| Formula | Symmetry | Functional | Nearest-neighbour bond length d(Lu–Cl) [Å] | Nearest-neighbour bond length d(K–Cl) [Å] | Nearest-neighbour bond length d(Fr–Cl) [Å] |
|---|---|---|---|---|---|
| Fr2KLuCl6 | Fm-3m | r2SCAN+rVV10 | 2.56 | 2.94 | 3.90 |